Compound & Symmetry & Case & Functional & Remark & C_Q(⁹¹Zr) [MHz] & Asymmetry parameter η \\
\hline
HfZrO4 & Pc & complex of yttrium replacing zirconium and tungsten replacing hafnium, polar orthorhombic phase, Hf and Zr in alternate (001) planes, charge -1, spin 1, about C1 symmetry, nucleus: Zr with 7 O at 2.04 to 2.25 Å, 3.44 Å from the atom with the most spin & hybrid DFT (HSE06) & not checked against measurements & 17.0 & 0.82 \\
monoclinic ZrO2 & P2_1/c & complex of niobium replacing zirconium and germanium replacing zirconium, charge -2, spin 1/2, about C1 symmetry, nucleus: Zr with 7 O at 2.05 to 2.28 Å, 3.42 Å from the atom with the most spin & hybrid DFT (HSE06) & not checked against measurements & -22.9 & 0.15 \\